Computed values

PBE+D3(BJ) run on wurtzite CuI in P63mc finished: calculated smallest direct gap = 1.256 eV [experimental value: CuI (F-43m): band gap 3.0 eV]
SevenNet-0+D3(BJ) (machine-learned potential) run on zinc aluminum sulfide (ZnAl2S4) in Fd-3m finished: lowest optical phonon at the zone centre (negative if imaginary) = 113.8 cm⁻¹